{"formula": "RbZn(CO3)F", "sg": "P-6", "xc": "DFT (r2SCAN)", "ε_elec from r2SCAN": 2.52}
{"formula": "ordered LiI0.4Br0.6", "sg": "I4/mmm", "xc": "DFT (r2SCAN)", "mass density [g/cm³]": 3.71, "decomposition energy (negative if stable) [meV per atom]": 29, "cohesive energy Ec [eV atom⁻¹]": 3.01}
{"formula": "cubic SrMoO3", "xc": "DFT (r2SCAN)", "magnetic moment per atom [μ_B/atom]": 0.00}
{"formula": "Li2GaBi", "sg": "Fm-3m", "xc": "r²SCAN+rVV10", "formation enthalpy [eV atom⁻¹]": -0.34}